Simulation summary

Compound & Symmetry & Case & Theory & Remark & Electron affinity [eV] \\
\hline
(0 0 1)-oriented SiSn surface & Pnnm & 10.6 Å film, hydrogen-capped & mBEEF & - & 3.6 \\
Ge2PtSe2Te2 & C2/m & 2D slab, 2 layers & rVV10 & - & 5.3 \\
HfSeTe & Cm & 2D slab, 2 layers & HSE06+D3(BJ) & - & 4.8 \\
ZrPt2S2Se4 & Cm & sheet, 2 layers & TASK & doubtful & 4.7 \\
(0 0 1)-oriented ScGa2AlO6 surface & C2/c & 5.2 Å film & PBEsol & - & 4.3 \\
(0 0 1)-oriented MnBiSe2Br surface & Pnma & 12.7 Å film & HSEsol & not the ground state & 3.9 \\
(0 0 1)-oriented CaMgS2 surface & Cmcm & 13.7 Å film & rev-vdW-DF2 & - & 2.4 \\
(1 0 0)-oriented Rb2AgBiCl6 surface & I4/m & 11.0 Å film & SG4 & - & 3.7 \\
(1 0 0)-oriented Ba2GaSnAs surface & P21/m & 22.6 Å film & HSE12s+SOC & - & 2.8 \\
WTiO4 & Pmc21 & (110) surface, 7.2 Å film & r²SCAN+rVV10 & - & 4.4 \\
TaMoSe3Te & - & 2D slab & r²SCAN+rVV10 & - & 5.1 \\
In2Al3PAs4 & Cm & (010) surface, 4.1 Å film & HSE06 & - & 3.4 \\